Calculated properties

detailed balance with unit sticking on optB88-vdW//rev-vdW-DF2 predicts that adsorbed cyclic CH₂CH₂CH₂CH₂CH₂ on the NiAl(110) surface exposing both Al and Ni (remark: the same calculation in rev-vdW-DF2 missed its lab check on binding energies) has a lg(k_des/s⁻¹) at T = 200 °C of 10.8, a lg(k_des/s⁻¹) at T = 300 °C of 11.5 and a lg(k_des/s⁻¹) at T = 400 °C of 12.0.